Simulation summary

formula; case; theory; remark; energy of the transition state relative to the gas-phase reactant [eV]
surface reaction N2H4(ad) → NH2NH(ad) + H(ad) on ethylbenzene-modified Mo(110) (1.7 molecules nm⁻²); 1.75 nm² cell, PhEt: ethylbenzene; rev-vdW-DF2; "this method missed its lab check on clean surfaces' barriers; the search may have missed a lower arrangement of the layer; any barrier to entering the layer is left out"; -0.85